Computed values

| compound | symmetry | case | method | result |
|---|---|---|---|---|
| Cd2ZnTe3 (010) | Cc | 13.5 Å thick layer | HSE | calculated smallest direct gap 2.118 eV |
| AuGaGeSe4 | C2 | - | TM | electron band mass 0.13 m0 |
| Y6GaBi2 | P31m | Lu-on-Y substitution (Lu(Y)) (11-fold site), 1 of 18 replaced | AM05 | density of electronic states g(E) within roughly 0.4 eV on either side of the Fermi level 1.373 states/eV per atom |
| ordered InP0.6Sb0.4 (100) | C2 | 14.5 Å thick layer | HISS+SOC | calculated smallest direct gap 1.593 eV |
| InAu2Sb | Pmmn | - | MACE-MPA-0 (machine-learned potential) | volume per atom 24 Å³/atom |
| Y2InSn2 | P4/mbm | neutral In vacancy, 30-atom cell | r²SCAN | mean outward relaxation of the nearest neighbours around the defect -0.180 Å; maximum atomic displacement in the host lattice 0.307 Å |
| Zr4Ti3N7 | P-1 | neutral Zr antisite on the Ti site (Zr(Ti)) (site 1 of 2), calculated in a cell of 28 atoms | GGA-PBEsol | density of electronic states g(E) within roughly 0.4 eV on either side of the Fermi level 0.364 states/eV per atom |
| YbPtSb | F-43m | - | HISS | density of electronic states g(E) within roughly 0.4 eV on either side of the Fermi level 0.794 states/eV per atom |